Q: What does LAK on r2SCAN geometries give for heavily As-doped ZnO (P6₃mc) at a doping level of 5.9×10²⁰ cm⁻³ (1.39% of Zn replaced) (periodic array of neutral dopants, at the undoped r2SCAN lattice, site symmetry m, no spin-orbit coupling) (remark: the same calculation in HSE06 missed its lab check; another form is close in energy, and other methods may prefer it)?
A: The m*_opt ∥ c (undoped host, rigid bands, same n) is 0.389 m_0 and the in-plane (⊥ c) electron optical mass for the rigid-band host at equal carrier concentration is 0.403 m_0.

Q: What does DFT (r2SCAN) give for crystalline InGaZnO4 (R3m) at a substitutional Sb doping level of 1.4×10²¹/cm³ (Zn-site fraction 11.1%) (crystal with Ga and Zn in separate layers, periodic array of neutral dopants, at the undoped r2SCAN lattice, site symmetry m, no spin-orbit coupling) (remark: the same calculation in HSE06 missed its lab check; another form is close in energy, and other methods may prefer it)?
A: The m*_opt ∥ c (undoped host, rigid bands, same n) is 0.519 m_0 and the in-plane (⊥ c) electron optical mass for the rigid-band host at equal carrier concentration is 0.444 m_0.